delafossite ScCuO2 (space group R-3m, rhombohedral), ε_biax = +3% in the (0001) plane by PBEsol+U -> electron effective mass 0.80 electron masses
B3 beryllium telluride, ε_biax = +0.8% in the (111) plane by HSE06 hybrid DFT -> electron effective mass 0.35 electron masses
Sr2PdH4 (space group I4/mmm, tetragonal) by DFT (PBEsol) -> electron effective mass 0.42 electron masses
InScN2 (space group P-3m1), on the lattice of GaScN2 by rev-vdW-DF2 -> electron effective mass 0.24 electron masses
C3H5N3O8 (space group Cmc21, orthorhombic), under 2 GPa pressure by HISS (remark: doubtful) -> electron effective mass 5.71 electron masses
PbTiAs2O8 (space group C2/m), +3% biaxial strain in the (010) plane by DFT (PBEsol) -> electron effective mass 1.13 electron masses
C12H16Cl4N2O6Pt (space group P-1, triclinic) by r2SCAN+D3(BJ) -> electron effective mass 2.31 electron masses
Gd3In5O12 (space group Ia-3d) by r2SCAN meta-GGA -> electron effective mass 0.29 electron masses
C12H8AgN5O3 (space group C2, monoclinic) by r2SCAN+D3(BJ) (remark: doubtful) -> electron effective mass 2.52 electron masses
Mg4TiSnO8 (space group P-1) by r2SCAN meta-GGA -> electron effective mass 1.17 electron masses
ordered Sn1.5SiGe0.5N4 (space group Cm, monoclinic), under 10 GPa pressure by r2SCAN+D3(BJ) -> electron effective mass 0.32 electron masses
KYIn2Cl6 (space group R3, rhombohedral), shear strain of +4.5% between the [1-100] and [0001] directions by r2SCAN meta-GGA (remark: doubtful: two programs disagree under PBEsol) -> electron effective mass 0.98 electron masses